Y7Pt3 (space group P6_3mc, No. 186), neutral carbon interstitial (C_i), 40-atom cell, Pt-rich; DFT (PBEsol); formation energy -0.3 eV
MgScZn3 (space group Cmcm, No. 63); r²SCAN+rVV10; density of states within about 0.2 eV of the Fermi level 0.485 states/eV per atom
Cr5BSi3 (space group P63/mcm), Al substituting for Si, 1 in 12; DFT (PBEsol); substitution energy 0.9 eV
PdCo2Ge2 (space group P4/mbm, No. 127), (100) face, 10.2 Å film; PET-OMat-S (machine-learned potential); surface energy 1.6 J/m²
γ′-trinickel aluminide, (311) face, 5.3 Å film; r2SCAN meta-GGA (remark: doubtful); work function 4.5 eV
kermesite (antimony oxysulfide) (space group P-1, No. 2), 2D slab, 1 layer; BLYP+D3; calculated band gap 1.9 eV
trivanadium heptaoxide (space group Pmmn, No. 59), neutral oxygen vacancy (Vac_O) (site 1 of 3), 40-atom cell, O-rich; MS1 (remark: doubtful: it includes the strain energy of another functional's geometry); formation energy 2.0 eV
Sc12TiAl3 (space group P4/mmm, No. 123), lanthanum substituting for scandium (La_Sc) (site 1 of 5), 1 in 24; r²SCAN+SOC (remark: doubtful: it includes the strain energy of another functional's geometry); substitution energy 0.3 eV
GaAl3AsSb3 (space group P3m1, No. 156), neutral antimony vacancy (V_Sb) (site 3 of 3), 32-atom cell; r2SCAN meta-GGA (remark: doubtful); net spin moment of the cell 0.333 μB; largest spin moment on one atom 0.046 μB
RbSnSe2S (space group P-1); RS-DDH; calculated widest gap near the Fermi level 2.502 eV; calculated gap between filled and empty levels 2.502 eV
CaZn3Al (space group I4mm, No. 107), nickel substituting for zinc (Ni_Zn) (4-fold site), 1 in 15; r2SCAN meta-GGA; lattice constant a 4.239 Å; lattice constant c 10.46 Å; mean distance from the doped site to its 4 nearest neighbours 2.412 Å; change in volume per atom -1.281 %
Mo2NiAl9 (space group P1, No. 1), neutral nitrogen interstitial (N_i), 36-atom cell, from the pure elements; optB88-vdW (remark: doubtful: it includes the strain energy of another functional's geometry); formation energy -0.4 eV
Hg3Te2Cl2 (space group I2_13, No. 199), arsenic substituting for tellurium (As_Te), 1 in 8; r2SCAN meta-GGA; substitution energy 1.3 eV
α-diarsenic tritelluride (space group C2/m), Au atom occupying a Te lattice site (site 3 of 3), 1 in every 18 substituted; r²SCAN+rVV10; substitution energy 1.3 eV
Sr7In3O2 (space group P2/m, No. 10), bismuth substituting for indium (Bi_In) (next to 2 In and 10 Sr), 1 in 6; HSE06 hybrid DFT; density of states within about 0.4 eV of the Fermi level 0.324 states/eV per atom
AuCu2Sn3 (space group R-3), (11-20) surface, 7.3 Å film; HSEsol; work function 4.3 eV
PtPdCuSn (space group I-4m2, No. 119), silver substituting for platinum (Ag_Pt), 1 in 8; optPBE-vdW (remark: doubtful: it includes the strain energy of another functional's geometry); substitution energy 1.1 eV
Ti2V2CrC5 (space group R3m, No. 160), neutral titanium vacancy (Vac_Ti) (site 2 of 2), 40-atom cell; DFT (PBEsol); density of states within about 0.4 eV of the Fermi level 0.460 states/eV per atom; net spin moment of the cell 0.000 μB; largest spin moment on one atom 0.000 μB
HgZn3S4 (space group P3m1), (11-20) surface, 7.7 Å film; HSE06 hybrid DFT; ionization energy 6.7 eV
Cu3PSe4 (space group Pmn21), Sn substituting for P, 1 in 4; r²SCAN+rVV10; substitution energy -0.8 eV
monoclinic gallium sesquisulfide, rhodium substituting for gallium (Rh_Ga) (site 2 of 2), 1 in 12; r²SCAN+D3(BJ)-ATM; substitution energy 2.9 eV
Cu2ZnSiS4 (space group Pmn21); DFT (PBEsol); formation energy -0.6 eV per atom
Cs2NaLi3As2 (space group Pm), Hg substituting for Na, 1 in 4; mBEEF; calculated widest gap near the Fermi level 0.474 eV; calculated gap between filled and empty levels 0.151 eV
CdZn4SeTe4 (space group R3m, No. 160), (11-20) face, 8.6 Å film; DFT (PBEsol); surface energy 0.3 J/m²
TiNi3Si8 (space group C2/m), As substituting for Si (site 2 of 4), 1 in 24; DFT (PBEsol); density of states within about 0.4 eV of the Fermi level 0.394 states/eV per atom
WMoSTe3 (space group P21/m), sheet, 2 layers; HSE06 hybrid DFT; ionization energy 4.7 eV
PdAl2 (space group Fm-3m, No. 225), (110) face, 18.7 Å film; DFT-LDA (remark: doubtful: it includes the strain energy of another functional's geometry); surface energy 1.5 J/m²
enargite Cu3AsS4; HSE06 hybrid DFT; density of states within about 0.4 eV of the Fermi level 0.013 states/eV per atom
Ir2CuZn5 (space group I4/mmm), Pd substituting for Ir, 1 in 8; r2SCAN meta-GGA; lattice constant a 5.354 Å; lattice constant c 7.445 Å; mean distance from the doped site to its 12 nearest neighbours 2.682 Å; change in volume per atom 0.344 %
CaB2GeO6 (space group R-3, No. 148), chromium substituting for germanium (Cr_Ge), 1 in 4; r²SCAN+rVV10; calculated gap between filled and empty levels 0.678 eV
NiAs-type TiSe (space group P63/mmc); GAM; density of states within about 0.4 eV of the Fermi level 0.561 states/eV per atom
Pd2BiTe3 (space group P-3m1, No. 164), phosphorus substituting for tellurium (P_Te), 1 in 18; HSE06 hybrid DFT; substitution energy 0.8 eV